| Crystal | Space group | Functional | Remark | Energy of mixing from Sc4Ir2CoNi and Al4Ir2CoNi in the R-3m structure [meV/atom] |
|---|---|---|---|---|
| Sc$_{5}$Al$_{3}$Ir$_{4}$Co$_{2}$Ni$_{2}$ | Pm, no. 6 | HSE | doubtful: it includes the strain energy of another functional's geometry | -118.5 |